Q: What does r²SCAN give for CuSrGe₃ [I4mm]?
A: The net magnetization is 0.00 μ_B/atom.

Task: estimate the r²SCAN result for the (01-18) surface of ScHfNb2C4 [R-3m].
Answer: surface energy γ 1.59 J/m²